DFT results

* trigonal MgAg2ZnIn [P3m1, #156]: DFT (r2SCAN) absorption cross section per unit volume of a small sphere in water from 400 to 700 nm 11 μm²/μm³, absorption cross section per unit volume of a small sphere in water from 700 to 1350 nm 7.6 μm²/μm³
* orthorhombic La3Cu9Ga2 [Immm, #71]: DFT (r2SCAN) absorption cross section per unit volume of a small sphere in water from 400 to 700 nm 20 μm²/μm³, absorption cross section per unit volume of a small sphere in water from 700 to 1350 nm 4.3 μm²/μm³
* Sc8CP3S3 [R-3m]: DFT (r2SCAN) absorption cross section per unit volume of a small sphere in water from 400 to 700 nm 12 μm²/μm³, absorption cross section per unit volume of a small sphere in water from 700 to 1350 nm 16 μm²/μm³
* tetragonal SrIn4Sn4 [P4_2/nmc, #137]: DFT (r2SCAN) absorption cross section per unit volume of a small sphere in water from 400 to 700 nm 8.5 μm²/μm³, absorption cross section per unit volume of a small sphere in water from 700 to 1350 nm 2.0 μm²/μm³
* tetragonal Sr2Ag3Ga5 [P-4m2, #115]: DFT (r2SCAN) absorption cross section per unit volume of a small sphere in water from 400 to 700 nm 17 μm²/μm³, absorption cross section per unit volume of a small sphere in water from 700 to 1350 nm 4.7 μm²/μm³
* Ti3TaNi2 [P4/mmm]: DFT (r2SCAN) absorption cross section per unit volume of a small sphere in water from 400 to 700 nm 14 μm²/μm³, absorption cross section per unit volume of a small sphere in water from 700 to 1350 nm 4.4 μm²/μm³
* La3CoZn [C2/m]: DFT (r2SCAN) absorption cross section per unit volume of a small sphere in water from 400 to 700 nm 16 μm²/μm³, absorption cross section per unit volume of a small sphere in water from 700 to 1350 nm 4.4 μm²/μm³
* monoclinic VNi2Ir8 [C2/m, #12]: DFT (r2SCAN) absorption cross section per unit volume of a small sphere in water from 400 to 700 nm 7.5 μm²/μm³, absorption cross section per unit volume of a small sphere in water from 700 to 1350 nm 1.9 μm²/μm³
* Ta2Ir2In [P4/mbm]: DFT (r2SCAN) absorption cross section per unit volume of a small sphere in water from 400 to 700 nm 9.6 μm²/μm³, absorption cross section per unit volume of a small sphere in water from 700 to 1350 nm 3.8 μm²/μm³
* orthorhombic Na2ZnF5 [Immm, #71]: DFT (r2SCAN) absorption cross section per unit volume of a small sphere in water from 400 to 700 nm 11 μm²/μm³, absorption cross section per unit volume of a small sphere in water from 700 to 1350 nm 22 μm²/μm³
* rhombohedral Sc4PdGaAl2 [R-3m, #166]: DFT (r2SCAN) absorption cross section per unit volume of a small sphere in water from 400 to 700 nm 16 μm²/μm³, absorption cross section per unit volume of a small sphere in water from 700 to 1350 nm 6.1 μm²/μm³
* Ni2Rh4IrPt [P4/mmm]: DFT (r2SCAN) absorption cross section per unit volume of a small sphere in water from 400 to 700 nm 8.1 μm²/μm³, absorption cross section per unit volume of a small sphere in water from 700 to 1350 nm 1.8 μm²/μm³
* orthorhombic Sc2Zn5Al [Amm2, #38]: DFT (r2SCAN) absorption cross section per unit volume of a small sphere in water from 400 to 700 nm 17 μm²/μm³, absorption cross section per unit volume of a small sphere in water from 700 to 1350 nm 4.7 μm²/μm³
* orthorhombic TiSnSb [Fddd, #70]: DFT (r2SCAN) absorption cross section per unit volume of a small sphere in water from 400 to 700 nm 10 μm²/μm³, absorption cross section per unit volume of a small sphere in water from 700 to 1350 nm 4.4 μm²/μm³
* monoclinic BaAu2Zn3 [C2/m, #12]: DFT (r2SCAN) absorption cross section per unit volume of a small sphere in water from 400 to 700 nm 22 μm²/μm³, absorption cross section per unit volume of a small sphere in water from 700 to 1350 nm 3.6 μm²/μm³
* rhombohedral YbU(BO3)2 [R-3, #148]: r2SCAN+U absorption cross section per unit volume of a small sphere in water from 400 to 700 nm 0.70 μm²/μm³, absorption cross section per unit volume of a small sphere in water from 700 to 1350 nm 0.12 μm²/μm³